Simulation summary

crystal	system	functional	remark	quadrupole coupling C_Q of ¹⁷O [MHz]
a-InGaZnO4 (cooling rate 270 K/ps)	O atom (bonded to 1 In, 1 Ga and 1 Zn at 1.87 to 2.14 Å), no defects, quench #7	LAK on r2SCAN geometries	such values missed their lab check; a learned potential made the glass	2.99